Crystal, System, Method, Remark, "Formation energy with EF at the electrode Fermi level, relative to O2 molecules [eV]"
extra O atom at an interstitial site in a stack of amorphous HfO2 between TiN(001) electrodes, "1.7 Å from the outermost atomic plane of the electrode at interface 1, 8.6×10¹³ cm⁻²", r²SCAN, one site in one model; the defect moves or rebonds away from this site; includes a wider rearrangement of the stack; not checked against measurements, -4.18